Computed values

Task: estimate the DFT-r2SCAN result for La3RhGe2 (Pnma).
Answer: shortest Rh–Ge distance 2.68 Å, shortest La–Rh distance 2.87 Å and shortest La–Ge distance 3.08 Å

Q: What does DFT-r2SCAN give for Ca4In5 (P6_3/mmc)?
A: The NN In–In separation is 2.92 Å and the shortest Ca–In distance is 3.11 Å.

Task: estimate the DFT-r2SCAN result for La6CoRuSn2 (I4/mmm).
Answer: shortest La–Co distance 2.59 Å, shortest La–Ru distance 2.71 Å and shortest La–Sn distance 3.78 Å

Task: estimate the r2SCAN+U result for KCoO2 (I-42d).
Answer: shortest Co–O distance 1.85 Å and shortest K–O distance 2.74 Å

Q: What does DFT-r2SCAN give for Sr2Rh2ZnGa (Ibam)?
A: The shortest Rh–Ga distance is 2.50 Å, the shortest Rh–Zn distance is 2.57 Å and the shortest Sr–Zn distance is 3.23 Å.

Task: estimate the DFT-r2SCAN result for CaEu(OH)2I2 (Cm).
Answer: shortest O–H distance 0.97 Å, shortest Ca–O distance 2.30 Å, shortest Eu–O distance 2.44 Å and shortest H–I distance 2.97 Å

Task: estimate the r2SCAN+rVV10 result for CsTl2AgTe2 (Pmc2_1).
Answer: shortest Ag–Te distance 2.78 Å, shortest Tl–Te distance 3.25 Å and shortest Cs–Te distance 3.77 Å

Q: What does DFT-r2SCAN give for SrAuIn6 (P4/mmm)?
A: The NN In–In separation is 2.76 Å, the shortest Au–In distance is 2.88 Å and the shortest Sr–In distance is 3.70 Å.

Task: estimate the DFT-r2SCAN result for Y3MgIr2 (P4/mmm).
Answer: shortest Y–Ir distance 2.92 Å and shortest Y–Mg distance 3.35 Å

Task: estimate the r2SCAN+rVV10 result for PbSnSe2 (P4/mmm).
Answer: shortest Pb–Se distance 3.03 Å and shortest Sn–Se distance 3.03 Å

Task: estimate the r2SCAN+U result for Na2Ni2CoO6 (C2/m).
Answer: shortest Co–O distance 1.86 Å, shortest Ni–O distance 1.88 Å and shortest Na–O distance 2.33 Å

Task: estimate the r2SCAN+rVV10 result for C17H15BrO (P-1).
Answer: shortest C–H distance 1.08 Å, shortest C–O distance 1.23 Å, NN C–C separation 1.35 Å and shortest C–Br distance 1.90 Å

Task: estimate the DFT-r2SCAN result for Ba2CaWO6 (R-3).
Answer: shortest W–O distance 1.93 Å, shortest Ca–O distance 2.29 Å and shortest Ba–O distance 2.80 Å

Q: What does DFT-r2SCAN give for Sr2CaPd4Ga3 (P-4m2)?
A: The shortest Pd–Ga distance is 2.53 Å, the shortest Ca–Pd distance is 2.79 Å and the shortest Sr–Pd distance is 3.34 Å.

Task: estimate the DFT-r2SCAN result for CrFeGe (P-3m1).
Answer: shortest Fe–Ge distance 2.41 Å and NN Cr–Cr separation 2.58 Å

Q: What does r2SCAN+rVV10 give for TaRuS4 (Amm2)?
A: The shortest Ru–S distance is 2.38 Å and the shortest Ta–S distance is 2.41 Å.

Task: estimate the r2SCAN+rVV10 result for Ba2MnTeSe2 (Pnma).
Answer: shortest Mn–Se distance 2.50 Å, shortest Mn–Te distance 2.72 Å and shortest Ba–Se distance 3.26 Å

Q: What does DFT-r2SCAN give for LiSn(PO4)(OH) (P-1)?
A: The shortest H–O distance is 1.00 Å, the shortest P–O distance is 1.52 Å, the shortest Li–O distance is 1.95 Å and the shortest Sn–O distance is 2.03 Å.

Q: What does DFT-r2SCAN give for Ba2NiPdZn6 (Fm-3m)?
A: The shortest Ni–Zn distance is 2.32 Å, the shortest Pd–Zn distance is 2.48 Å and the shortest Ba–Zn distance is 3.40 Å.

Q: What does DFT-r2SCAN give for Ba5Rh3N3 (P-62m)?
A: The shortest Rh–N distance is 1.89 Å and the shortest Ba–N distance is 2.84 Å.

Task: estimate the DFT-r2SCAN result for Ca4Pd2N (I4/mmm).
Answer: shortest Ca–N distance 2.36 Å and shortest Ca–Pd distance 2.89 Å

Q: What does r2SCAN+rVV10 give for K2La2PaS6 (C2/m)?
A: The shortest Pa–S distance is 2.73 Å, the shortest La–S distance is 2.88 Å and the shortest K–S distance is 3.22 Å.

Q: What does r2SCAN+U give for TmMoO4 (C2/c)?
A: The shortest Mo–O distance is 1.85 Å and the shortest Tm–O distance is 2.25 Å.

Task: estimate the DFT-r2SCAN result for Ag8P (I4/mmm).
Answer: NN Ag–Ag separation 2.87 Å and shortest Ag–P distance 2.88 Å